DFT results

GeSbS (P2221, No. 17), carriers: electrons by HSE06 -> least vertical distance from the electrons' band to the next, near its edge, in HSE06, up to 5 eV 0.17 eV
TcIrMg2O6 (P1, No. 1) by r²SCAN -> bulk modulus 180 GPa
CuLa2SbS5 (Pnma, No. 62) by r²SCAN+rVV10 (remark: without LO-TO splitting) -> highest zone-center phonon 338 cm⁻¹
NbCsTe2 (P63/mmc, No. 194) by G0W0 from r²SCAN -> electrons' onset of fast impact ionisation by G0W0 2.6 eV, calculated band gap by G0W0, as the ionisation rates use it 0.66 eV, holes' onset of fast impact ionisation by G0W0 3.4 eV, lifetime of electrons 15 eV above the conduction bottom by G0W0 0.57 fs
Al2HfGe (I4/mmm, No. 139), (001) face by r²SCAN -> surface energy 1.28 J/m²
LuPr2CsI2O12 (P-3, No. 147) by r²SCAN0 -> formation energy -1.96 eV per atom
rutile HfO2 by HSE06 -> calculated band gap 5.65 eV; vs observed: HfO2 (monoclinic, P21/c): band gap = 5.7 eV
PdSe2 (C2/c), (110) surface by r²SCAN -> surface energy 0.65 J/m²
AlSb (F-43m, No. 216) by Boltzmann equation in r²SCAN+rVV10 -> share of the lattice thermal conductivity that is tunnelling between modes at 300 K by the Boltzmann equation in r2SCAN 1.00 %, ratio of the best direction's lattice thermal conductivity to the worst's at 300 K by the Boltzmann equation in r2SCAN 1.00, lattice thermal conductivity in its worst direction at 300 K by the Boltzmann equation in r2SCAN 56.28 W/(m K), mean width of the phonons, as a share of their frequency, at 300 K by the Boltzmann equation in r2SCAN 0.20 %, mean lattice thermal conductivity at 300 K by the Boltzmann equation in r2SCAN 56.28 W/(m K), mean lattice thermal conductivity in r2SCAN with dispersion forces at 300 K in grains of 20 nm 6.3 W/(m K); vs observed: thermal conductivity = 0.6 W/(cm K), or 60 W/(m K) (298 K, lattice part)
ordered Mg0.2Cd0.8Cu (P4/mmm, No. 123) by r²SCAN -> bulk modulus 98 GPa
Mn3Sb (Cmcm, No. 63), double counting: fixed, bands: r2scan, kelvin: 600 by r²SCAN+DMFT at 600 K with no U on the anions and a fixed double counting, paramagnetic, with an assumed rate for phonons -> paramagnet's resistivity at 600 K by DMFT 236 μΩ cm, paramagnet's Seebeck coefficient at 600 K by DMFT -6 μV/K
tetragonal InTlSe2 (I4/mcm, No. 140), (110) face by r²SCAN (remark: may be polar) -> surface energy 0.58 J/m²